First-principles data

formula & functional & RA product [fΩ m²] \\
\hline
Σ13(510) Mo grain boundary with O and C at interstitial sites 1 and 3, respectively & r2SCAN (CP2K, on a learned potential's structure) & 1.123 \\
a Σ19(116) grain boundary in Mo with C in hole 1 & LDA (CP2K, on a learned potential's structure) & 0.8739 \\
Cu Σ5(310) GB + C_i (site 2) + S_Cu (loose site) & LDA (SIESTA, on a learned potential's structure, single-ζ) & 0.9588 \\
Ru (11-23) grain boundary with F at interstitial site 1 & LDA (SIESTA, on a learned potential's structure, single-ζ) & 0.6523 \\
(10-13) grain boundary in Ru with C at interstitial sites 1 and 3 & LDA (CP2K, unrelaxed, basis: double-ζ polarised) & 0.4813 \\
a Σ5(310) grain boundary in W with B in hole 1, in a 2-fold cell & LDA (SIESTA, unrelaxed, basis: double-ζ polarised, reach ang: 12, transmission mesh ang: 130) & 1.140 \\
Ru (10-11) grain boundary with O at interstitial site 3 & LDA (SIESTA, on a learned potential's structure, basis: double-ζ polarised, mesh ang: 30, reach ang: 12, transmission mesh ang: 130) & 0.5789 \\
Σ5(210) tilt GB of Ir & r2SCAN (our DFT code, on a learned potential's structure) & 0.4481 \\
S-doped Mo Σ13(510) GB (interstitial site 1) & LDA (CP2K, unrelaxed, minimal basis) & 0.511 \\
(11-23) ruthenium grain boundary & LDA (CP2K, unrelaxed, minimal basis) & 0.4832 \\
a Σ19(331) grain boundary in Cu with Si for its roomy atom, in a 2-fold cell & LDA (SIESTA, unrelaxed, basis: double-ζ polarised) & 0.2698 \\
Σ = 27 (552) molybdenum grain boundary & LDA (CP2K, unrelaxed, minimal basis) & 0.4742 \\
Ru (10-11) grain boundary with C at interstitial site 1 and substitutional S at the tight site & LDA (SIESTA, unrelaxed, basis: double-ζ polarised, transmission mesh ang: 100) & 0.7447 \\
a Σ9(221) grain boundary in Cu with C in hole 1 and C for its roomy atom & LDA (SIESTA, on a learned potential's structure, single-ζ) & 1.053 \\
Rh Σ5(210) grain boundary with P at interstitial site 1 & r2SCAN (CP2K, on a learned potential's structure) & 0.516 \\
Σ5(310) tilt GB of Cu & LDA (SIESTA, unrelaxed, basis: double-ζ polarised, transmission mesh ang: 130) & 0.1519 \\
Σ3(111) rhodium grain boundary with silicon segregated to interstitial site 1 & r2SCAN (our DFT code, on a learned potential's structure) & 1.214 \\
Σ17(410) Cu GB with S_i at site 1 & LDA (SIESTA, on a learned potential's structure, single-ζ) & 0.6951 \\
Ru (10-11) GB with C segregated to interstitial site 1 and O to interstitial site 3 & LDA (CP2K, on a learned potential's structure) & 1.170 \\
a Σ19(116) grain boundary in Mo with O in hole 1 & LDA (SIESTA, unrelaxed, basis: double-ζ polarised, transmission mesh ang: 130) & 0.8255 \\
copper Σ11(332) boundary hosting oxygen in interstitial void no. 1 & LDA (SIESTA, unrelaxed, basis: double-ζ polarised, transmission mesh ang: 130) & 0.4747 \\
Σ19(331) grain boundary in Cu with substitutional P at the loose site (2-fold supercell) & LDA (SIESTA, unrelaxed, basis: double-ζ polarised, transmission mesh ang: 130) & 0.3524 \\
a Σ27(115) grain boundary in Ir with P in hole 1 & LDA (SIESTA, on a learned potential's structure, single-ζ) & 0.5919 \\
a Σ11(113) grain boundary in Ir with Si in hole 1 & LDA (SIESTA, on a learned potential's structure, basis: double-ζ polarised, transmission mesh ang: 180) & 0.6878 \\